Simulation summary

A sheet of ordered Zr0.5Ti0.5Se2 was studied in PBEsol, where its theoretical E_gap equals 0.00 eV.
ordered Ga0.5Al0.5N (space group P3m1) (+2% uniaxial strain parallel to [1-100]) was studied in GLLB-SC, where its hole conductivity effective mass (directional harmonic mean) equals 0.762 m_e.